tetragonal Pb2OF2 in P4_2/mcm by r²SCAN → density 7.62 g/cm³, energy above competing phases 17 meV/atom, cohesive energy 4.08 eV/atom [expt.: Pb2OF2 (P42/nmc): density = 8.16 g/cm³ (single crystal, measured density)]
LiInSi2As4 in I-4, gap: HSE06, wavelength: 589, thickness: 500 by r2SCAN+rVV10 with independent particles and HSE06's gap → spread of the onset of absorption between polarisations 0.02 eV, absorption coefficient at 589 nm 3.88 per μm, limiting solar efficiency of a film 500 nm thick 25.3 %, electronic permittivity by independent particles 10.09
Rb2AgSbI6 in R-3 by r2SCAN+rVV10, averaged at 300 K → mean hole mass 0.39 mₑ
PbInSe2 in R-3m by r²SCAN → volume 27.1 Å³ per atom